Computed values

Task: estimate the transition-state theory on r2SCAN+rVV10 result for the reaction O-H* + Ti(NMe2)4 → O-Ti(NMe2)3* + HNMe2 (Ti(NMe2)4 = tetrakis(dimethylamido)titanium) at a full inhibitor layer of bis(dimethylamino)dimethylsilane (bound by SiMe2(NMe2)2 + H* → SiC4H12N* + C2H7N; 2.1 per nm²) on amorphous SiO2 with 4.1 OH per nm² (1.45 nm² cell, gas at 10 Pa) (remark: not checked against measurements; an unconfirmed saddle; one patch of a glass that a learned potential made; the slab has a lower form; with estimated vibrations).
Answer: Arrhenius E_a of the reaction from the adsorbed state at 250 °C 0.47 eV, base-10 logarithm of the Arrhenius A factor for reaction from the adsorbed precursor state in s⁻¹ at 250 °C 11.2, log10 of the surface reaction rate constant relative to the adsorbed state, k in s⁻¹, T = 250 °C 6.7, log10(k_rev/s⁻¹) at 250 °C 10.4 and log10 of the reaction probability at 250 °C -6.3

Q: What does r2SCAN on HSE06 geometries give for C on the O site in ferroelectric orthorhombic HfO2 (charge +3, spin 1/2, on the O site with 4 Hf at a mean 2.18 Å, about C1 symmetry, nucleus: Hf with 7 O at 2.03 to 2.28 Å, 4.77 Å from the atom with the most spin) (remark: the electron may be partly the host's own; the isotropic part lacks core polarization)?
A: The isotropic hyperfine coupling constant of ¹⁷⁷Hf is 12.7 MHz and the axial part (A∥ − A_iso)/2 of the ¹⁷⁷Hf hyperfine tensor is 0.66 MHz.

Q: What does HSE06 at r2SCAN's lattice give for N on the O site in InGaZnO4 (#10) (Ga and Zn ordered in rows, charge +4, C1 symmetry, local vibrational mode: the highest of 3 found about its light atoms) (remark: its lab check passed, but had no case like this; further local modes may be missing)?
A: The harmonic wavenumber is 1189 cm^-1.

Q: What does rev-vdW-DF2 give for the heterogeneous reaction RuO4(gas) + 4 CO(gas) → Ru(solid) + 4 CO2(gas) (remark: this method missed its lab check, putting depositions too far uphill)?
A: The reaction energy from total electronic energies is -9.48 eV, the reaction Gibbs energy at 200 °C with all gaseous species at partial pressures of 1 bar is -8.21 eV, the reaction Gibbs energy at 300 °C with all gaseous species at partial pressures of 1 bar is -8.00 eV and the reaction Gibbs energy at 400 °C with all gaseous species at partial pressures of 1 bar is -7.79 eV.